Calculated properties

The (001) surface of HfTi2V2N5 in I4/mmm (10.6 Å film) was studied in optPBE-vdW, where its workfunction equals 3.39 eV.